{"formula": "Ru growth on Ru(0001) by thermal ALD with Ru(hfac)2(CO)₂ and HCHO pulses, in that order", "case": "doses: 10 Pa for 2 s then 100 Pa for 10 s, with 5 s purges, hfac: hexafluoroacetylacetonate", "xc": "a mean-field microkinetic model on r²SCAN+rVV10//rev-vdW-DF2 (worse than guessing on published processes)", "remark": "this model missed its lab check; the model has no sink for the precursor's carbon, so any that stays limits growth; self-limited growth, with solid C favoured", "net Ru growth per cycle (400 °C) [atoms/nm²]": 0.41}